DFT results

Task: estimate the r²SCAN result for orthorhombic pentaniobium trisilicide in Fmmm.
Answer: density of states N(E) averaged over approximately EF ± 0.4 eV 0.392 states/eV per atom

Task: estimate the r²SCAN result for Cr substituting for Mn (next to 4 Co and 4 Mn) in inverse Heusler Mn2CoGa in F-43m (1 in 16) (remark: doubtful).
Answer: energy of substitution 0.87 eV

Q: What does PBEsol give for a (100)-oriented surface of tetragonal Pt8Ti in I4/mmm (t_film = 16.6 Å)?
A: The specific surface energy is 2.52 J m⁻².

Q: What does PBEsol give for a (010)-oriented film of SnAg5 (film thickness ~9 Å, {110}-oriented with respect to the parent cubic axes, In in place of the outermost Ag)?
A: The vacuum work function is 3.90 eV.